r²SCAN gives SrPdSi₂ in Cmcm an occupation n_4d per Pd atom of 9.3, a centre of gravity of the occupied Pd 4d states with respect to the Fermi energy of -4.05 eV, an occupation n_3p per Si atom of 3.1 and a centre of gravity of the occupied Si 3p states with respect to the Fermi energy of -3.02 eV.
r²SCAN gives Ca₂YPt₄Ge₃ in P4̄m2 an atomic volume of 20.2 Å³ per atom.
HSE predicts that Y2O2Se in P-3m1 has a calculated band gap of 3.18 eV.
r²SCAN predicts that Sr₂RhCu₃Sn₄ in P4̄m2 has an occupation n_5p per Sn atom of 3.2 and a centre of gravity of the occupied Sn 5p states with respect to the Fermi energy of -2.77 eV.
r²SCAN predicts that Ra2GdPaO6 in Fm-3m has an average Bader volume per Ra atom of 27.9 Å³, an average Bader volume per Gd atom of 14.1 Å³, an average Bader volume per Pa atom of 15.2 Å³ and an average Bader volume per O atom of 15.4 Å³.
r²SCAN gives Ti₄BBi₂ in I4/mcm a modulus of the Ti atomic spin moment with SO coupling of 0.46 μB.
r²SCAN gives Sr₂CaPd₆Pt₃ in R3̄m a first-neighbor distance r(Pd–Pt) of 2.67 Å, a first-neighbor distance r(Sr–Pd) of 3.12 Å and a first-neighbor distance r(Ca–Pt) of 3.14 Å.
r²SCAN predicts that MgRh4Zn2Al in P4/mmm has a volume-specific absorption cross-section σ_abs/V of a small sphere in H₂O (400–700 nm) of 20 μm²/μm³ and a volume-specific absorption cross-section σ_abs/V of a small sphere in H₂O (700–1350 nm) of 7.3 μm²/μm³.